Simulation summary

Crystal  Theory  Remark  lg(k_upper / s⁻¹) at 300 °C, 100 Pa of N₂
gas-phase reaction Si(CH3)3(OC(CH3)(CHC(CH3)(O))) → Si(CH3)3(OC(CH2)(CHC(CH3)(O))) + H  a collision-limit estimate on PBE0-D3(BJ) with Lindemann falloff  not checked against measurements  -15.9